Simulation summary

| Compound | Symmetry | Case | Method | Result |
|---|---|---|---|---|
| InRu2O6 | P-3m1 | (20-21) surface, ending in 4 O over Ru2O2 | r²SCAN | outer atoms move out from slab middle (O) -0.07 Å |
| In6MoO12(10-11) | R-3 | terminated by InO2 over In | r²SCAN | calculated gap at face 2.24 eV |
| ZnGaAlO4 | Imma | neutral V_O defect, Wyckoff position 8i (0.23, 0.25, 0.02), O-rich limit | r²SCAN | unrelaxed formation energy 5.94 eV; change of net moment 0.0 μB |
| ordered Mg0.5Zn0.5Se(100) | Pmc21 | terminated by MgSe over ZnSe, from the bulk band edges | r²SCAN+rVV10 | electron affinity 3.48 eV |